At the PBEsol level, a neutral nitrogen self-interstitial (N_i) in ZrNbN2 [#187] (36-atom supercell) shows a density of states N(E) averaged over approximately E_F ± 0.4 eV of 0.347 states/eV per atom.
According to PBE, a two-dimensional crystal of SnS2 has an E_vac − E_VBM of 6.81 eV.